interstitial C at the Σ7 (321)[-111] symmetric tilt grain boundary in CsCl-type NiAl, areal solute density 1.09 atoms/nm²; PBEsol (remark: not checked against measurements); segregation energy at the most favorable site relative to the corresponding bulk NiAl site, negative if segregating -1.76 eV